DFT results

At the r²SCAN+rVV10 level, a single adatom of Ru on Mo(110) with one quarter of its top-layer sites taken by Si (remark: the added element's arrangement is assumed) shows an energy change on exchange with a surface atom of -0.332 eV.

According to r²SCAN+rVV10, a shorted capacitor of polar (Pca21) Hf0.5Zr0.5O2 (001) between Si-ended WSi2(001) electrodes (8 cation planes thick, ordered alloy, tetragonal WSi2 strained to fit the film, abrupt single-domain model, polarization counted from cubic fluorite, polarized from bottom to top, with one O moved from the film's outermost layer into the electrode at the bottom interface, one per 53 Å², neutral cell) (remark: not checked against measurements; an unfinished lab check has two electrodes in the wrong order) has an energy to move that O into the electrode of 3.82 eV.

According to rev-vdW-DF2, CH3C(C)CHC(CH2)CH3* dissociation to CH3C(C)CHC(CH)CH3* + H* at the (0001) surface of ruthenium has a C-H distance in the transition state (breaking bond) of 1.48 Å, a magnitude of the transition state's imaginary frequency (rigid slab) of 803 cm-1, a net Bader charge on the adsorbate in the transition state of -0.82 e and a zero-point correction to the forward barrier of -0.12 eV.

At the DFT-r2SCAN level, an O atom (bonded to 1 In and 2 Ga; to 2 Ga and 1 Zn without the defect; 1.94 Å from the defect) at an O vacancy (charge +2; the missing O was bonded to 2 Ga and 2 Zn; nearest metals Ga at 2.1 Å, Zn at 2.2 Å, Zn at 2.3 Å, Ga at 2.3 Å and In at 3.4 Å) in melt-quenched amorphous InGaZnO4 (quench rate 3 K/ps) (remark: such values missed their lab check; a learned potential made the glass; the sign means little, as η is near 1) shows a quadrupole coupling C_Q of ¹⁷O of 3.91 MHz and a field-gradient asymmetry η of 0.91.

According to LAK, Pd5HgSe (space group P4/mmm, #123) (r2SCAN structure) has a product ρλ of resistivity and mean free path (constant mean free path, along a) of 24.2 ×10⁻¹⁶ Ω m², a product ρλ of resistivity and mean free path (constant mean free path, along c) of 27.5 ×10⁻¹⁶ Ω m² and a product ρλ of resistivity and mean free path (constant mean free path, from the conductivity's mean over directions) of 25.2 ×10⁻¹⁶ Ω m².

According to DFT-r2SCAN, Ru on the Hf site in monoclinic hafnium oxide (space group P21/c, #14) (charge -2, atom: O with 3 Hf at 2.06 to 2.11 Å, 2.9 Å from the defect) has a Bader charge of O (ground state) of -1.30 e and a change in the Bader charge of O (from the perfect crystal) of 0.05 e.

According to ωB97M-V//ωB97X-D3(BJ), the gas-phase dissociative ionization e⁻ + Ti(NMe2)2(OH)2 → Ti(NMe2)(OH)2⁺ + NMe2 + 2 e⁻ (remark: not checked against measurements) has a thermochemical threshold energy at 0 K of 9.57 eV.

According to r²SCAN+rVV10, an Pd(111) substrate with a pseudomorphic Ag coating has a biaxial misfit strain (positive if stretched) (against its own fcc (111)) of -4.6 %.

According to rev-vdW-DF2, Cu(iPr-amd) adsorbed on Al-terminated θ-CuAl2(001) precovered with 3.8 CH3 per nm² (1.83 nm² cell, iPr-amd: N,N'-diisopropylacetamidinate) (remark: the surface itself rearranges; the layer rearranges into a lower form than its reference; the search may have missed a lower arrangement of the layer) has a net Bader charge on the adsorbate of -1.24 e, a work function change on adsorption of -0.67 eV and a highest harmonic wavenumber of the adsorbate of 3147 cm-1.

According to HSE06 ΔSCF on r²SCAN+rVV10 geometries, a C atom (in C4H13N2OZr; bonded to 3 H and N; C-N 1.47 Å; one of 3 alike) of the adsorbed product of the step O-Zr(NMe2)3* + H2O → O-Zr(NMe2)2(OH)* + HNMe2 (earlier: Zr(NMe2)4 binds at O-H and loses NMe2 as HNMe2) on SiO2(101) (α-cristobalite, single SiOH: 4.9 nm⁻²) (coverage 0.61 per nm²) (remark: its lab check passed, but had no case like this; the product may have lower forms) has a core-level C 1s binding energy (from the vacuum level of the adsorbate-free surface, calibrated to one measured line) of 291.06 eV.

According to r²SCAN+rVV10, the B_Al–Sc_Al complex at a (11-20)-oriented 180° domain wall in wurtzite-phase AlN (the armchair inversion boundary, charge 0, defect at (0.333, 0.667, 0) and (-0.333, 0.333, -0.5) of the non-polar parent's cell, one defect per 107 Å² of wall, wall moving held flat) (remark: not checked against measurements) has a highest overall climb for the wall to pass the defect (easier direction) of 2.135 eV, a highest overall climb for the wall to pass the defect (harder direction) of 2.244 eV and a barrier for the same area of wall without the defect of 2.042 eV.

According to r²SCAN on r²SCAN+rVV10 geometries, an unsupported 4-cation-layer ZrO2 (001) slab cleaved from the tetragonal P42/nmc phase (indexed on a 3.6 × 3.6 × 5.2 Å cell, in-plane lattice relaxed, with areas as cut, bare) (remark: not checked against measurements) has an energy of the crystal that it was cut from relative to the bulk monoclinic (P21/c) phase of 79.8 meV per cation.

According to transition-state theory on optB88-vdW//r²SCAN+rVV10 (no better than guessing on published processes), the initial uptake of bis(ethylcyclopentadienyl)ruthenium after the inhibitor butanethiol (100 Pa; a layer with a one-molecule gap in each cell wherever it stays) on bare Cu(111) versus methylated amorphous SiO2 (a model of SiOCH), with 2.8 Si-CH3 and 1.4 OH per nm² (precursor at 10 Pa) (remark: r2SCAN+rVV10 missed its lab check on sticking probabilities; first steps on ideal surfaces, not a film's selectivity; one patch of a glass that a learned potential made; the limits are for a further step that takes 1 s or no time; the slab may have a lower form; this approach missed its lab check on selectivity; uptake on Cu(111) may be too high; uptake on SiOCH may be too high) has a lower limit of log10 of the uptake rate on Cu(111) over that on SiOCH (150 °C) of -7.6 and a upper limit of log10 of the uptake rate on Cu(111) over that on SiOCH (150 °C) of -3.9.

At the transition-state theory on ωB97M(2)//PBE0-D3(BJ) level, the gas-phase reaction Te(iPr)2 + HF → Te(iPr)F + C3H8 (remark: not checked against measurements; the barrier from the reactants' complex may be much higher) shows a log10 of the rate per molecule in s⁻¹ under 100 Pa of the co-reactant (200 °C) of -20.7, a log10 of the rate per molecule in s⁻¹ under 100 Pa of the co-reactant (300 °C) of -16.5 and a log10 of the rate per molecule in s⁻¹ under 100 Pa of the co-reactant (400 °C) of -13.5.

At the DFT-r2SCAN level, an O atom (bonded to 2 Ga and 1 Zn; 3.62 Å from the defect) at an O vacancy holding two H (charge +2; as one H on metal and a hydroxyl; the missing O was bonded to 2 In and 1 Ga; nearest metals Ga at 1.9 Å, In at 2.1 Å, In at 2.2 Å, Ga at 3.2 Å and Ga at 3.2 Å) in amorphous In-Ga-Zn oxide (In:Ga:Zn = 1:3:2) (remark: such values missed their lab check; a learned potential made the glass) shows a quadrupole coupling C_Q of ¹⁷O of 5.36 MHz and a field-gradient asymmetry η of 0.18.

According to PBE0-D3(BJ)/SMD//B3LYP-D4, the Si-N cleavage reaction in the SiN_x wet etch by aqueous H2SO4 (model cluster SiF3-N(SiH3)2) (3 further explicit waters, etchant at 1 mol/L, its parts already together, associative path) (remark: this method missed its lab check; no saddle was found, so a constrained structure stands in for it) has a Gibbs energy of the first transition state relative to the separated reactants (Si-O forms, 25 °C) of 53.7 kJ/mol.

According to RPBE on r²SCAN+rVV10 geometries, single Zn adatom on free-standing pristine graphene (remark: not checked against measurements) has a barrier to pass through the sheet from where it lands of 10.25 eV.

According to rev-vdW-DF2//r²SCAN+rVV10, the reaction MoOCl4 → MoOCl3* + Cl* at a full inhibitor layer of ethanol (bound by EtOH → C2H5O* + ½ H2; 6.7 per nm²) on bare tungsten(110) (1.48 nm² cell) (remark: not checked against measurements; the top may be a constrained point on the way into the layer) has a transition-state energy (relative to the separated reactants) of 0.14 eV.

At the ωB97M-V/SMD//B3LYP-D4 level, the aqueous cleavage of the Si-O bond of Si(CH3)(OH)2-OSiH3 (a cluster model of a low-k organosilicate) by water (helped by H2PO4⁻) (3 further explicit waters, etchant at 1 mol/L, associative path) (remark: this method missed its lab check) shows an electronic energy of the reactant complex relative to the separated reactants of -44.7 kJ/mol, an electronic energy of the first transition state relative to the separated reactants (Si-O forms and H transfer) of 14.1 kJ/mol, an electronic energy of the intermediate relative to the separated reactants (adduct) of 17.8 kJ/mol, an electronic energy of the second transition state relative to the separated reactants (Si-O breaks and H transfer) of 25.3 kJ/mol and an electronic energy of the product complex relative to the separated reactants of -31.5 kJ/mol.

At the HSE06-D3(BJ)//r²SCAN+rVV10 level, the reaction N-H* + AlMe3 → N-AlMe2* + CH4 (first ligand exchange) on β-Si3N4(0001) surface with 6.0 NH2/nm² and 6.0 NH/nm² (1.50 nm² cell) (remark: not checked against measurements) shows an adsorption energy before reaction (negative if bound) of -1.57 eV, a reaction energy (from the separated reactants to the separated products) of -1.40 eV, a reaction energy (from the separated reactants to the separated products, at the best site found) of -1.84 eV, a reaction energy (from the separated reactants to the adsorbed products, before desorption) of -1.55 eV and a desorption energy of the gaseous product of 0.16 eV.

At the r²SCAN-D4//ωB97X-D3(BJ) level, the gas-phase silylation reaction SiH3N(CH3)2 + SiH2Cl2 → SiH3SiHCl2 + HN(CH3)2 (remark: not checked against measurements) shows an activation enthalpy at 298 K (from separated reactants, singlet path) of 132.8 kJ/mol.

According to DFT-r2SCAN, an O atom (bonded to 3 In and 1 Zn; 3.42 Å from the defect) at interstitial H (charge -1; as a hydroxyl; nearest metals Zn at 2.4 Å, Zn at 2.5 Å, In at 2.5 Å, In at 2.6 Å and In at 2.7 Å) in amorphous In-Zn oxide (In:Zn = 1:1) (remark: such values missed their lab check; a learned potential made the glass; it may ionize in a larger cell; metals trap two of the electrons, and in HSE06 such forms are almost never as stable as charge +1; includes a lasting rearrangement of the glass) has a quadrupole coupling C_Q of ¹⁷O of 3.46 MHz and a field-gradient asymmetry η of 0.66.

According to PBE0-D3(BJ), the gas-phase reaction Se(SMe)2 → Se(SMe) + SMe (remark: not checked against measurements) has a bond dissociation enthalpy at 298 K of 206.1 kJ/mol and a reaction entropy at 298 K and 1 bar of 169 J/(mol K).

According to DFT-r2SCAN, an O atom (bonded to 2 Ga and 1 Zn; 2.72 Å from the defect) at an O vacancy (charge +2; the missing O was bonded to 1 Ga and 2 Zn; nearest metals Ga at 1.9 Å, Zn at 2.9 Å, Ga at 2.9 Å, Zn at 3.0 Å and Zn at 3.1 Å) in amorphous Ga-Zn oxide (Ga:Zn = 2:1) (remark: not checked against measurements; a learned potential made the glass; without the cell's charged background, about 0.2 eV higher per unit of positive charge; with the core hole its sign may differ) has an initial-state O 1s binding-energy shift (relative to its element's mean in the defect-free film) of -0.13 eV and an initial-state O 1s binding-energy shift (relative to the same atom without the defect) of 0.27 eV.

At the ωB97M-V//ωB97X-D3(BJ) level, the splitting of As(SH)2⁺ in vacuum into neutral As(SH) and the SH cation (remark: not checked against measurements) shows a dissociation energy at 0 K of 5.51 eV.

At the scalar-relativistic r²SCAN level, an isolated neutral Cl–Hf atom pair (lowest electronic state found, relative to the separate atoms) (remark: not checked against measurements) shows an interaction energy (0.3 Å apart) of 7159.3 eV, an interaction energy (0.35 Å apart) of 4779.0 eV, an interaction energy (0.4 Å apart) of 3308.2 eV, an interaction energy (0.45 Å apart) of 2332.1 eV, an interaction energy (0.5 Å apart) of 1667.0 eV and an interaction energy (0.6 Å apart) of 906.2 eV.